Simulation summary

amorphous SiO2 with 4.1 Si-CH3 per nm², one impact of a neutral 25 eV Ar atom, incident along the normal, on a line that passes 1.54 Å from O 3.2 Å below the top and 1.40 Å from O 5.8 Å below the top, slab at 0 K, depths below the host's highest atom, negative above it by r2SCAN molecular dynamics (remark: the total energy wasn't well conserved; one trajectory, not a mean; a learned potential made the glass) -> gain in potential energy (at 465.2 fs) 3.99 eV, gain in potential energy (at 505.7 fs) 3.29 eV
NbCl5 adsorbed on Si-terminated NbSi2(10-12) precovered with 5.2 I per nm², 1.53 nm² surface supercell by RPBE//rev-vdW-DF2 (remark: the same calculation in rev-vdW-DF2 missed its lab check on clean surfaces; it may split as it lands; the clean surface was searched harder than the layer; it binds differently on the clean surface) -> change in adsorption energy from the clean surface (positive if weaker) 1.12 eV
single Ca atom on suspended single-layer InSe with one V_Se in the top face, landing site when arriving from above by r2SCAN+rVV10 -> Bader charge of Ca 1.45 e, Hirshfeld moment of Ca 0.00 μB, net spin moment 0.0 μB, shortest Ca-Se distance 2.66 Å, shortest Ca-In distance 3.21 Å
freestanding (111)-oriented ZrO2 thin film 6 cation layers thick, cut from the ferroelectric orthorhombic Pca2_1 phase, P ∥ c, 1×2 supercell of area 92 Å², 2 OH⁻/H⁺ adsorbate pairs on the +/− polar faces, 2 Y on Zr sites plus 1 V_O, dopants in the first cation layer at the − face by LDA on r2SCAN+rVV10 geometries (remark: the same calculation in r2SCAN+rVV10 missed its lab check; includes a lasting rearrangement of the host) -> segregation energy from the film's middle (negative if favorable) -0.975 eV per Y
substitutional W on the Si sublattice at the Σ5 (310)[001] symmetric tilt boundary in fluorite CoSi2, boundary loaded with 1.12 solute atoms per nm² by PBEsol + Landauer transport (remark: the same calculation in r2SCAN missed its lab check on pure metals' clean boundaries; a lower structure may exist; may not be converged) -> specific resistance added to the clean boundary's 0.11 fΩ m², specific resistance 2.34 fΩ m², mean electron reflection probability 65.4 %, Landauer conductance per area 0.2795 ×10¹⁵ S/m²
bare Ir(111), ordered monolayer of the alkyne C20H38 (R-C≡CH → RCC* + ½ H2, R = octadecyl), 3.93 molecules per nm², 1 per cell by optB88-vdW on rev-vdW-DF2 geometries (remark: this kind of calculation missed its lab check; such changes were mostly too negative; noisy by about 0.05 eV) -> change in work function on coating -1.83 eV
clean monoclinic HfO2(-111) slab, surface Hf atom (bonded to 6 O, and to I of the adsorbate; 1.3 Å below the adsorbate-free surface's top heavy atom; one of 4 alike) beside reacted SiI4 (split into I3Si (on Hf and O) and I (on Hf)), 0.76 nm⁻² coverage by r2SCAN ΔSCF on r2SCAN+rVV10 geometries (remark: its lab check passed, but had no case like this; its calibration, in a metal, may not carry over; other products may be lower; less sure for a transition metal in a compound) -> core-level Hf 4f7/2 binding energy (from the vacuum level of the adsorbate-free surface, calibrated to one measured line) 21.50 eV
amorphous In-Ga-O with In:Ga = 2:1, In atom (bonded to 5 O at 2.05 to 2.49 Å), defect-free, melt-quenched sample 6 by LAK on r2SCAN geometries (remark: such values missed their lab check, which had only other elements; a learned potential made the glass) -> quadrupole coupling C_Q of ¹¹⁵In 171 MHz